Calculated properties

a-InGaZnO$_4$ (low density, 5.53 g/cc), In atom (neighbours O at 2.09, 2.17, 2.20, 2.23 and 2.56 Å; nearest metal Ga at 2.95 Å; 1.97 Å from the defect) at an O vacancy (charge +1; the missing O was bonded to 2 In and 1 Ga; nearest metals In at 2.0 Å, Ga at 2.0 Å, In at 2.7 Å, Ga at 2.9 Å and Zn at 3.3 Å)
functional: HSE06 on r2SCAN geometries
remark: not checked against measurements; a learned potential made the glass; this method's Ga and In couplings were 30 to 70% too small in two measured radicals; the isotropic part lacks core polarization; this form is never the stable one in HSE06
isotropic ¹¹⁵In hyperfine coupling: 1583 MHz
principal ¹¹⁵In hyperfine value (smallest in size): 1509 MHz
principal ¹¹⁵In hyperfine value (middle in size): 1516 MHz
principal ¹¹⁵In hyperfine value (largest in size): 1725 MHz